First-principles data

Formula & System & Method & Remark & Result \\
\hline
Zr on Al's site near the interface of amorphous ZrO2 on amorphous Al2O3 & 1.0 Å into the amorphous Al2O3 from interface 1, at a site bonded to 5 O & DFT-HSE06 & one site in one model & net spin moment (charge state +1) 0.00 μB; length of the Zr atom's shortest bond, to O (charge state +1) 1.944 Å; intrinsic atomic orbital (IAO) charge of the Zr atom (charge state +1) 1.66 e \\
amorphous In-Ga-Zn oxide (In:Ga:Zn = 2:1:3) & Zn atom (bonded to 4 O at 1.93 to 1.97 Å), defect-free, quenched sample 5 & HSE06 on r²SCAN geometries & such values missed their lab check; a learned potential made the glass; the sign means little, as η is near 1 & quadrupole coupling C_Q of ⁶⁷Zn 12.8 MHz \\